DFT results

Calculations on Ag2V3S6Te(10-10) [No. 189] (film 4.7 angstroms in thickness) with PBEsol+DMFT yield a largest lasting moment of a d shell in the paramagnet of 0.363 μB, a largest instantaneous moment of a d shell of 1.806 μB and a mass enhancement of the quasiparticles of 1.285.

With PBEsol+DMFT, we obtain for Fe2CuAl3(110) [No. 123] (film 6.1 angstroms in thickness) a largest lasting moment of a d shell in the paramagnet of 1.208 μB, a largest instantaneous moment of a d shell of 2.006 μB and a mass enhancement of the quasiparticles of 2.381.